DFT results

## Na2LaAtO6 (R-3)
r2SCAN meta-GGA results
field gradient Vzz (Na): 1.07 ×10²¹ V/m²
field gradient's asymmetry (Na): 0.00
quadrupole coupling size (Na): 2.68 MHz
highest NQR line (Na): 1.34 MHz
field gradient Vzz (La): 5.16 ×10²¹ V/m²
field gradient's asymmetry (La): 0.00

## intermetallic Sc5Au4In (P4/mmm)
r2SCAN meta-GGA results
field gradient Vzz (In): -6.21 ×10²¹ V/m²
field gradient's asymmetry (In): 0.00
quadrupole coupling size (In): 116 MHz
highest NQR line (In): 19.3 MHz

## C20H32Ag2N6O6P2 (P-1)
r2SCAN+rVV10 results
field gradient Vzz (Ag): -13.9 ×10²¹ V/m²
field gradient's asymmetry (Ag): 0.32
field gradient Vzz (P): -7.17 ×10²¹ V/m²
field gradient's asymmetry (P): 0.17

## In3CrCl6 (R-3c)
r2SCAN+U+rVV10 results
field gradient Vzz (In): -3.29 ×10²¹ V/m²
field gradient's asymmetry (In): 0.52
quadrupole coupling size (In): 61.5 MHz
highest NQR line (In): 10.0 MHz
field gradient Vzz (Cr): -0.03 ×10²¹ V/m²
field gradient's asymmetry (Cr): 0.00